Simulation summary

ordered In0.25Ga0.25Al0.5P in #6, Pb incorporated on the In sublattice, 1 in every 4 substituted by DFT (PBE) (remark: doubtful) -> energy of substitution 1.6 eV
AlBN2 in P3m1, Ge substituting for B, under -1% of biaxial strain in the (0001) plane, 1 in 9 by PET-MAD-S 1.6 (machine-learned potential) -> energy of substitution 1.4 eV
Zn5STe4 in R3m, Ga substituting for Zn (site 2 of 5), 1 in 20 by PET-OMat-S (machine-learned potential) -> energy of substitution 0.7 eV
AgAuY2O4 in #187, Sn incorporated on the Y sublattice, 1 in every 8 substituted by DFT-LDA (remark: doubtful: it includes the strain energy of another functional's geometry) -> energy of substitution 6.5 eV